DFT results

Task: estimate the RPBE//r²SCAN+rVV10 result for the reaction C8H18O3P* + H2 → OctPO3H2 + H* at a full inhibitor layer of octylphosphonic acid (bound by OctPO3H2 → PC8H18O3* + ½ H2; 5.9 per nm²) on bare (110) face of molybdenum (1.54 nm² surface unit cell) (remark: r2SCAN+rVV10 missed its lab check on layers' densities and losses; other bonds change too).
Answer: highest barrier measured from an on-path minimum 0.81 eV, reaction energy including product desorption, relative to the separated reactants -4.17 eV and energy required to desorb the gaseous product -5.59 eV